Computed values

transition-state theory on r²SCAN+rVV10 run on Cu₂O(100) with 5.6 bridging OH/nm² (model of native copper oxide), methoxo(methyl)bis(methylcyclopentadienyl)hafnium adsorbed, in-plane cell area 1.43 nm², pressure of the gas 10 Pa (remark: not checked against measurements) finished: log10 θeq of the intact molecule at 250 °C, neglecting reactions = -4.7
r²SCAN-D4//ωB97X-D3(BJ) run on electron-impact ion-pair formation from gas-phase SnFCl₃ giving SnCl₃⁺ and F⁻ (remark: not checked against measurements) finished: thermochemical threshold Eth(0 K) = 10.02 eV
rev-vdW-DF2 run on reaction Ru(acac)* → Ru* + acac* on Ru(10-15), acac: acetylacetonate finished: dTS(Ru-O), breaking bond = 2.85 Å, modulus of the imaginary harmonic frequency of the transition structure on a rigid slab = 67 1/cm, net charge on the adsorbate at the saddle point (Bader partitioning) = -0.84 e, ZPE(TS) − ZPE(reactant state) = -0.01 eV
transition-state theory on optB88-vdW//r²SCAN+rVV10 run on non-crystalline Al₂O₃ with 7.2 surface OH groups per square nanometer, reaction WF6 → WF5* + F* at a full inhibitor layer of acetic acid (bound by AcOH + OH* → C2H3O2* + H2O; 5.4 per nm²), less one molecule per cell,, in-plane cell area 1.11 nm², pressure of the gas 10 Pa (remark: not checked against measurements; a higher saddle may lie on the way; a surface atom is drawn up, over an unknown barrier; from a constrained structure, not a true saddle; one patch of a glass that a learned potential made; the reference layer relaxed to a lower form; the slab has a lower form; the top may be a constrained point on the way into the layer; with estimated vibrations) finished: log10[k(400 °C)/s⁻¹] for the adsorbed precursor state reacting = -8.9
RPBE//r²SCAN+rVV10 run on bare Cu(100), reaction Hf(NEtMe)4 → C12H31HfN4* + H* (by C-H scission; Hf(NEtMe)4 = tetrakis(ethylmethylamido)hafnium), 1.01 nm² cell (remark: not checked against measurements) finished: reaction energy from the separated reactants to the adsorbed products, with the surface annealed = 2.21 eV
r²SCAN run on AlTi (space group P4/mmm), freestanding 0.92 nm (111) film, 4 atomic layers thick, transport along [11-2] at 300 K, indices refer to the four-atom unit cell (remark: not checked against measurements; magnetic here, unlike the bulk, perhaps spuriously; functionals differ widely on its moments) finished: G_ball/W = 6.37 G₀/nm, Sharvin conductance per unit cross section GSh/A = 0.533 ×10¹⁵ S/m², (G_bal/A)/(G_bal/A)_bulk = 0.670, conductivity relative to bulk at the same constant relaxation time = 0.576, majority-spin ballistic conductance fraction G_maj/(G_maj + G_min) = 55 %
r²SCAN+rVV10 run on Si(100)-(2×1), with one OH and one H on each dimer, and every OH on the same side of the row, band of the bend of SiH bonded to three Si (2 modes per cell) at the reacting site after the step O-H* + HfCl4 → O-HfCl3* + HCl, 1.2 nm² cell (remark: the product may have lower forms) finished: mean harmonic wavenumber weighted by IR intensity = 612 1/cm, harmonic freq. (deuterated, H → D) = 453 1/cm
HSE06 ΔSCF run on model structure 2 for the SiO₂-on-Si(001) system, O atom (bonded to 2 Si at 1.61 to 1.64 Å with an angle of 148°; 2.6 Å from the defect's centre; 0.4 Å into the amorphous SiO2 from the interface) at interstitial H (charge +1; 0.2 Å into the Si from the interface) in a stack (remark: atoms' shifts narrowly missed their lab check; one small model of the interface; includes a wider rearrangement of the stack; atoms move off their sites) finished: EB(O 1s, with defect) − EB(O 1s, same atom without defect) = 1.05 eV
HSE06 on r²SCAN geometries run on amorphous In-Zn oxide (In:Zn = 1:1), O atom (bonded to 4 Zn; 2.42 Å from the defect) at interstitial H (charge -1; as H on metal; nearest metals In at 1.8 Å, Zn at 1.9 Å, In at 2.5 Å, In at 2.8 Å and Zn at 2.8 Å) (remark: such values missed their lab check; a learned potential made the glass; usually not the lowest form at this charge) finished: ¹⁷O NMR quadrupolar coupling parameter C_Q = 2.72 MHz
ωB97M-V//ωB97X-D3(BJ) run on SiH₂(OCH₂CF₃) + H⁻ channel of DEA to gaseous SiH₃(OCH₂CF₃) (remark: not checked against measurements) finished: thermochemical threshold Eth(0 K) = 3.19 eV
r²SCAN+rVV10 run on fluorosilicate glass (SiOF) with 7% F (modelled as Si36F8O68), one Cl2 molecule, at one cell's lowest site, centred 2.92 Å from the nearest atom of the undisturbed glass, closest contact Cl to O 3.16 Å (remark: not checked against measurements; the glass is a bond-switching model) finished: ΔE_sol (free gas → dissolved state, negative if exothermic) = -0.53 eV, ZPE correction to the solution energy = 0.02 eV
LAK on r²SCAN geometries run on melt-quenched amorphous InGaZnO₄ (quench rate 3 K/ps), O atom (neighbours Zn at 1.90 Å (which has 3 O), In at 2.19 Å (5 O), Zn at 2.22 Å (5 O), In at 2.25 Å (6 O); 3.28 Å from the defect) at an O vacancy (charge +1; the missing O was bonded to 2 In, 1 Ga and 1 Zn; nearest metals Zn at 1.8 Å, In at 2.0 Å, Ga at 2.1 Å, In at 3.1 Å and Ga at 3.6 Å) (remark: not checked against measurements; a learned potential made the glass; it may ionize in a larger cell; this form is never the stable one in HSE06) finished: isotropic component of the ¹⁷O hyperfine tensor = -39.0 MHz, ¹⁷O hyperfine tensor eigenvalue closest to zero = -31.5 MHz, principal ¹⁷O HFCC (middle in magnitude) = -31.6 MHz, principal ¹⁷O HFCC (largest in magnitude) = -53.8 MHz